## Ga replacing Al near the interface between an Al$_{2}$O$_{3}$ overlayer and GaN(0001), a-Al$_{2}$O$_{3}$/GaN(0001) Ga-face, interface 1, 2.8 Å into the a-Al$_{2}$O$_{3}$, site bonded to 6 O
r²SCAN results
remark: one site in one model; shallow levels aren't counted
stable charge from the valence band maximum to the conduction band minimum of GaN: 0.00 e